{"formula": "amorphous 3:2:1 indium-gallium-zinc oxide", "case": "Ga atom (bonded to 5 O; 3.39 Å from the defect) at an O vacancy (charge 0; the missing O was bonded to 1 In and 2 Ga; nearest metals Ga at 1.5 Å, In at 1.9 Å, Ga at 2.2 Å, Ga at 3.4 Å and Ga at 3.5 Å)", "xc": "r²SCAN", "remark": "not checked against measurements; a learned potential made the glass; with the core hole its sign may differ", "initial-state ΔBE(Ga 1s) vs. the Ga mean in the defect-free film [eV]": 0.13, "initial-state contribution to the Ga 1s binding energy shift, referenced to the same atom with no defect present [eV]": 0.03}
{"formula": "amorphous oxide of Ga and Zn in the atomic ratio 5:1", "case": "Ga atom (bonded to 3 O and 1 H; to 4 O without the defect; 1.74 Å from the defect) at an O vacancy holding one H (charge +1; as H on metal; the missing O was bonded to 2 Ga and 1 Zn; nearest metals Ga at 2.0 Å, Ga at 2.0 Å, Zn at 2.6 Å, Ga at 3.1 Å and Ga at 3.3 Å)", "xc": "r²SCAN", "remark": "not checked against measurements; a learned potential made the glass; without the cell's charged background, about 0.2 eV higher per unit of positive charge; with the core hole its sign may differ", "initial-state ΔBE(Ga 1s) vs. the Ga mean in the defect-free film [eV]": 0.86, "initial-state contribution to the Ga 1s binding energy shift, referenced to the same atom with no defect present [eV]": 0.72}
{"formula": "amorphous In-Ga oxide (In:Ga = 1:2)", "case": "Ga atom (neighbours O at 1.82, 1.84, 1.85 and 1.87 Å; nearest metal Ga at 3.01 Å; 2.05 Å from the defect) at an O vacancy (charge +2; the missing O was bonded to 1 In and 2 Ga; nearest metals Ga at 2.0 Å, Ga at 2.1 Å, In at 2.2 Å, Ga at 3.3 Å and Ga at 3.5 Å)", "xc": "r²SCAN", "remark": "not checked against measurements; a learned potential made the glass; without the cell's charged background, about 0.2 eV higher per unit of positive charge; with the core hole its sign may differ", "initial-state ΔBE(Ga 1s) vs. the Ga mean in the defect-free film [eV]": 0.41, "initial-state contribution to the Ga 1s binding energy shift, referenced to the same atom with no defect present [eV]": 0.87}
{"formula": "amorphous oxide of Ga and Zn in the atomic ratio 2:1", "case": "Ga atom (neighbours O at 1.80, 1.87, 1.88 and 1.88 Å; nearest metal Ga at 2.87 Å; 2.11 Å from the defect) at an O vacancy (charge +2; the missing O was bonded to 2 Ga and 2 Zn; nearest metals Ga at 2.1 Å, Zn at 2.2 Å, Ga at 2.4 Å, Ga at 3.5 Å and Zn at 3.5 Å)", "xc": "r²SCAN", "remark": "not checked against measurements; a learned potential made the glass; includes a lasting rearrangement of the glass; without the cell's charged background, about 0.2 eV higher per unit of positive charge; with the core hole its sign may differ", "initial-state ΔBE(Ga 1s) vs. the Ga mean in the defect-free film [eV]": 0.47, "initial-state contribution to the Ga 1s binding energy shift, referenced to the same atom with no defect present [eV]": 0.67}
{"formula": "amorphous oxide of In and Ga in the atomic ratio 1:5", "case": "Ga atom (bonded to 4 O; 2.74 Å from the defect) at interstitial H (charge -1; as a hydroxyl; nearest metals Ga at 2.4 Å, In at 2.6 Å, Ga at 2.7 Å, Ga at 2.9 Å and Ga at 2.9 Å)", "xc": "r²SCAN", "remark": "not checked against measurements; a learned potential made the glass; metals trap two of the electrons, and in HSE06 such forms are almost never as stable as charge +1; without the cell's charged background, about 0.2 eV higher per unit of positive charge; with the core hole its sign may differ", "initial-state ΔBE(Ga 1s) vs. the Ga mean in the defect-free film [eV]": -0.10, "initial-state contribution to the Ga 1s binding energy shift, referenced to the same atom with no defect present [eV]": 0.05}